DFT results

## zirconium tantalum nitride (Zr2TaN3) (space group P-3m1, #164)
PBE results
cell volume per atom: 11.6 Å^3/atom